{"compound": "Sn2S3Se", "system": "sheet", "method": "GGA-PBEsol", "calculated band gap [eV]": 1.01}
{"compound": "NbMoN2", "space_group": "R-3m", "method": "PET-OMat-S (machine-learned potential)", "remark": "without LO-TO splitting", "highest zone-center phonon [cm-1]": 518}